r2SCAN+rVV10 gives substitutional silicon on the bismuth site (6-fold site) in β-NbBiO4 (1 in every 4 substituted) a M_tot per cell of 1 μ_B and a maximum atom-resolved spin moment of 0.149 μ_B.
r²SCAN gives the (100) surface of MgAgZn2 (space group I-4m2) (6.1 Å film) (remark: doubtful: the cell's symmetry or starting geometry may have kept it from a lower structure) an E_vac − E_F of 4.0 eV.
PBEsol gives substitutional fluorine on the oxygen site (6-fold site) in tetragonal NpNa4O5 (space group I4/m) (1 in every 15 substituted) an a of 7.483 Å, a c lattice constant of 4.674 Å, a mean dopant–neighbour distance over the 6 closest atoms of 2.431 Å and a ΔV/V (per-atom volumes) of 0.654 %.
SevenNet-0 (machine-learned potential) predicts that the (11-20) surface of Rh2Co3Ni (space group P3m1) (7.7 Å film) has a γ_surf of 2.1 J/m².
MACE-MPA-0 (machine-learned potential) predicts that orthorhombic TiTa2HfSi2 (space group Pmc21) has a bulk modulus B_0 of 180 GPa.
r2SCAN+D3(BJ) gives rhombohedral Th2S2SeH2 (space group R-3m) a mean atomic volume of 20 Å³/atom.
LDA predicts that I substituting for Te in Y2BiTe (space group R-3m) (1 in 7) has a DOS near E_F (about ±0.4 eV) of 0.471 states/eV per atom.
r²SCAN gives a (110) slab of tetragonal AgPt5 (space group P4/mmm) (slab thickness = 9.8 Å) a mean distance to the closest neighbouring atom of 2.741 Å, an extent of the slab's atomic coordinates along the surface normal of 8.162 Å and a min. internuclear distance of 2.699 Å.